First-principles data

r2SCAN ΔSCF predicts that hydrogen at an interstitial site next to a titanium atom occupying a silicon lattice site in 4H-silicon carbide (4H polytype, charge +1, on the Si site with 4 C at 1.88 to 1.89 Å, atom: Si with 4 C at 1.84 to 1.98 Å and 1 Ti at 2.57 Å, 2.6 Å from the defect) (remark: such values missed their lab check; the frozen core may make Si's shifts 10 to 20% too large) has a Si 2p binding energy shift with respect to the corresponding site in the pristine bulk of 0.59 eV, a Si 2p core-level binding energy shift relative to the average over Si sites in the perfect crystal of 0.61 eV, an initial-state component of the silicon 2p XPS chemical shift, referenced to the same crystallographic site in the defect-free host of 0.64 eV and a final-state relaxation contribution to the Si 2p BE shift from the perfect-lattice value at the same site of -0.05 eV.
r²SCAN gives an In atom (bonded to 6 O at 2.04 to 2.37 Å) in amorphous 1:2:1 indium-gallium-zinc oxide (defect-free, quenched sample 8) (remark: such values missed their lab check, which had only other elements; a learned potential made the glass) a ¹¹⁵In quadrupole coupling C_Q (eQV_zz/h) of -353 MHz and an asymmetry η_Q of the quadrupole coupling tensor of 0.70.
r2SCAN molecular dynamics gives the recoil ejection of Ge from the surface of Ge(100)-(2×1):Cl with one Cl per dimer Ge atom (kick along the outward normal to the Ge atom, which has 4 Ge-Ge bonds to the surface and lies 3.28 Å below the highest atom, 1.28 nm² cell at 0 K) (remark: this method missed its lab check on differences between elements' cohesive energies; it probably has to squeeze past another atom) a threshold recoil energy E_th of 10.1 eV and a recoil-threshold to frozen-atom-removal energy ratio of 1.40.
HSE gives a silicon atom occupying an aluminum lattice site next to a scandium atom occupying an aluminum lattice site in wurtzite aluminum nitride (P6_3mc) (charge 0, spin 1/2, about C1 symmetry, nucleus: N with 4 Al at 1.86 to 1.90 Å, 3.58 Å from the atom with the most spin) a nitrogen-14 hyperfine interaction tensor eigenvalue closest to zero of 33.7 MHz, a ¹⁴N principal hyperfine coupling constant (middle by magnitude) of 34.0 MHz, a largest-magnitude principal value of the ¹⁴N hyperfine tensor of 40.1 MHz and a core-polarization correction to the ¹⁴N Fermi-contact hyperfine coupling of -1.33 MHz.
r2SCAN+rVV10 with HSE06 band edges predicts that a niobium atom occupying a magnesium lattice site in ordered Mg0.75Cd0.25Te (P-43m) (an ordered alloy) (remark: a further charge may be stable) has a lowest stable charge state of 0.00 e.
LAK on r2SCAN geometries predicts that an O atom (bonded to 1 In and 2 Zn; 3.42 Å from the defect) at an O vacancy holding two H (charge 0; as two H on metals; the missing O was bonded to 2 In and 2 Zn; nearest metals In at 2.1 Å, Zn at 2.2 Å, Zn at 2.4 Å, In at 2.8 Å and Zn at 3.0 Å) in amorphous In-Zn oxide (In:Zn = 1:2) (remark: such values missed their lab check; a learned potential made the glass; includes a lasting rearrangement of the glass) has a nuclear quadrupole coupling constant C_Q of ¹⁷O of 4.48 MHz.
binary-encounter-Bethe (BEB) theory on G0W0 levels//ωB97X-D3(BJ) gives gaseous HfCl2I (name: dichloroiodohafnium) (remark: not checked against measurements) a total electron-impact ionization cross section at 8 eV of 0.0148 Å², a total electron-impact ionization cross section at 10 eV of 0.279 Å², a total electron-impact ionization cross section at 12 eV of 1.12 Å², a total electron-impact ionization cross section at 15 eV of 3.93 Å², a total electron-impact ionization cross section at 20 eV of 8.23 Å² and a total electron-impact ionization cross section at 30 eV of 13.2 Å².
PBEsol ΔSCF on r2SCAN+rVV10 geometries predicts that a C atom (bonded to 3 H and Si; one of 2 alike) of intact adsorbed SiMe2(NMe2)2 on a-HfO2 (6.7 F/nm²) (coverage 0.84 per nm²) (remark: not checked against measurements; one small patch, and a learned potential made the glass; the surface is metastable, as it has a lower form) has a ΔE_b(C 1s) vs. C bound to 3 H and one Si in gaseous (CH3)2Si[N(CH3)2]2 of 0.86 eV.
HSE predicts that Cl interstitial in amorphous In-Ga-Zn-O (In:Ga:Zn = 3:1:1) (remark: a learned potential made the glass; not checked against measurements; a lower hop is often missed; one hop doesn't show how mobile it is) has a standard deviation across sites of the lowest single-hop activation energy of Cl, charge -1 of 0.52 eV.
LDA predicts that Sc/P co-doped tetragonal Hf0.5Zr0.5O2 (P42/nmc) with 3.12% Sc and 3.12% P on the cation sites (stress-free, one quasi-random Hf15Zr15ScPO64 cell) (remark: the same calculation in r2SCAN+rVV10 missed its lab check) has a ΔE relative to the polar Pca2_1 phase of -31.8 meV per formula unit.
DD-PBE0 on HSE06 geometries gives Ge on Si's site next to Zr on Si's site in α-quartz SiO2 (P3221) (charge -1, spin 1/2, about C1 symmetry, nucleus: O with 2 Si at 1.61 to 1.62 Å, 3.2 Å from the atom with the most spin) (remark: a lower, rearranged state exists) a ¹⁷O hyperfine coupling (A_xx + A_yy + A_zz)/3 of -9.12 MHz, an electron–nuclear dipolar coupling constant T for ¹⁷O (A∥ = A_iso + 2T) of -1.14 MHz, a ¹⁷O C_Q of -5.83 MHz and a Voronoi atomic spin population ρ of 0.017 electrons.
RPBE on r2SCAN geometries predicts that Ag on Zr's site in amorphous ZrB2 (mean over sites) (remark: not checked against measurements; a learned potential made the glass; some hops end in hardly any well; sites were chosen for an easy hop of the host's atom) has a migration barrier into a neighboring Zr vacancy of 0.36 eV.
r2SCAN molecular dynamics predicts that one impact of a neutral 25 eV Kr atom on bare Si(100)-p(2×2) surface with asymmetric dimers (incident along the normal, aimed at a point 0.1 Å from the highest Si atom, on a line that passes 0.10 Å from Si at the top and 1.82 Å from Si 1.4 Å below the top, slab at 0 K, depths below the host's highest atom, negative above it) (remark: one trajectory, not a mean) has a potential energy change at 1.3 fs of 0.01 eV, a potential energy change at 9.9 fs of 0.18 eV, a potential energy change at 18.5 fs of 0.99 eV, a potential energy change at 27.4 fs of 2.95 eV, a potential energy change at 37.3 fs of 5.96 eV and a potential energy change at 51.5 fs of 3.80 eV.
optB86b-vdW on r2SCAN geometries gives an iron atom occupying a hafnium lattice site in HfC (hafnium monocarbide) (Fm-3m) (remark: not checked against measurements) a defect formation energy of dissolved Fe, chemical potentials fixed by bulk Fe and bulk Hf of 4.89 eV.
LAK on r2SCAN geometries predicts that a Ga atom (bonded to 4 O; 3.67 Å from the defect) at interstitial H (charge +1; as a hydroxyl; nearest metals Ga at 2.4 Å, Zn at 2.5 Å, Zn at 2.5 Å, Ga at 2.6 Å and Ga at 2.8 Å) in amorphous Ga-Zn-O with Ga:Zn = 5:1 (remark: such values missed their lab check; a learned potential made the glass) has a ⁷¹Ga quadrupolar coupling constant C_Q of -19.9 MHz.
r²SCAN gives an isolated 0.77 nm thick (010) slab of RhSi (rhodium silicide) (Pnma) (5 atomic layers, 300 K, current along [001]) (remark: not checked against measurements; magnetic here, unlike the bulk, perhaps spuriously; functionals differ widely on its moments) a ballistic Landauer conductance per width of 2.37 G₀/nm, a Sharvin conductance per unit area of 0.237 ×10¹⁵ S/m², a ballistic conductance per unit area relative to bulk of 0.992, a conductivity ratio σ/σ_bulk assuming equal, constant relaxation times of 0.783 and a percentage of ballistic conductance carried by majority-spin electrons of 48 %.
ωB97X-D3(BJ) predicts that the transition state of the gas-phase protolysis PtH(CH3)(cod) + H2 → PtH2(cod) + CH4 (singlet path, step 1 of 2; cod: 1,5-cyclooctadiene) has a d(Pt–C) for the bond broken by the reaction of 2.17 angstrom, a Mayer bond order of the reaction's scissile Pt–C bond of 0.80, a scissile H–H bond distance of 1.08 angstrom, a Mayer bond index of the scissile H–H bond of 0.41, a separation of the platinum and hydrogen atoms between which the reaction forms a bond of 1.67 angstrom and a Pt–H Mayer BO (bond made in the reaction) of 0.50.
r²SCAN gives N on Se's site next to P on Se's site in 2H-WSe2 (P63/mmc) (2H polytype, at the measured lattice, charge 0, C1 symmetry, local vibrational mode: the 7th highest of 7, mostly of atoms other than the defect's N and P, in a phonon gap) (remark: its lab check passed, but had no case like this) a harmonic frequency ω of 164 cm-1.
r2SCAN+rVV10 gives the reaction Si-OH + CH3OH → Si-OCH3 + H2O of one molecule with one Si-OH bond in amorphous SiO2 with one OH group per six Si atoms (Si36O75H6 model) (at one 1.61 Å bond picked as typical, with the attacked Si bonded to 4 O, and the leaving O to 1 H and 1 Si at an angle of 122° to the bond) (remark: this method missed its lab check on reaction energies; the glass is a bond-switching model) a reaction energy ΔE (from the isolated molecule and bare glass, byproduct released as gas, negative if favorable) of 0.07 eV.
PBEsol + harmonic transition-state theory on rescaled r2SCAN geometries and vibrations predicts that interstitial nitrogen (N_i) diffusion in Ni3Al (trinickel aluminide) (Pm-3m) (under 1 bar each of NH3 and H2, as if the solution stayed dilute and no compound formed) (remark: not checked against measurements; run without spin, though r2SCAN would give the crystal moments; beyond the dilute limit, so only a formal value) has a log10 P (permeability in atoms/m/s, T = 400 °C) of 3.6 and a log10 P (permeability in atoms/m/s, T = 800 °C) of 11.5.
ωB97X-D3(BJ) predicts that the prereaction complex for the ligand exchange TiHI3(g) + BH3(g) → TiH2I2(g) + BH2I(g) (singlet) has a separation of the boron and iodine atoms between which the reaction forms a bond of 3.78 angstrom and a B–I Mayer BO (bond made in the reaction) of 0.00.
r²SCAN gives an O atom (bonded to 2 In and 1 Zn; 3.86 Å from the defect) at an O vacancy (charge +2; the missing O was bonded to 1 In and 3 Zn; nearest metals Zn at 2.3 Å, Zn at 2.3 Å, Zn at 2.5 Å, In at 2.5 Å and Zn at 3.1 Å) in amorphous In-Zn-O with In:Zn = 1:3 (remark: such values missed their lab check; a learned potential made the glass; includes a lasting rearrangement of the glass) a nuclear quadrupole coupling constant C_Q of ¹⁷O of 5.52 MHz and an asymmetry η_Q of the quadrupole coupling tensor of 0.58.
r²SCAN predicts that a silicon atom occupying a boron lattice site next to a silicon atom occupying a boron lattice site in cubic boron arsenide (F-43m) (charge 0) (remark: such values missed their lab check, which had only other elements; one k-point can split like atoms by about 0.3 eV) has an initial-state B 1s core-level binding-energy shift relative to the perfect crystal, averaged over 2 atoms 3.0 Å from the defect center of 0.01 eV, an initial-state chemical shift of the boron 1s binding energy for one atom 3.3 Å from the centre of the defect, referenced to the perfect lattice of 0.07 eV, an initial-state B 1s core-level binding-energy shift relative to the perfect crystal, averaged over 4 atoms 3.8 Å from the defect center of 0.11 eV and an initial-state B 1s core-level binding-energy shift relative to the perfect crystal, averaged over 2 atoms 4.5 Å from the defect center of 0.11 eV.
LDA gives perovskite BaTiO3 with 2 K for Ba and 2 Ta for Ti in 8 formula units (one quasi-random cell, stress-free, space group Cm, pseudocubic axes a ≤ b ≤ c) (remark: not checked against measurements; the cell is polar, so this may be a frozen ferroelectric's response; includes local shifts around the defects) a P_ionic from formal oxidation states of 15.8 μC/cm2.